Computed values

r²SCAN+SOC gives the Y₅CuGa₄(101) surface (P4/mmm, no. 123) (slab thickness = 6.8 Å) a work function of 3.57 eV.
HSE06 hybrid DFT predicts that the (11-20) surface of FeCoNi2 (P-3m1) (3.7 Å film) has a largest single-site spin moment (m_max) of 3.392 μ_B.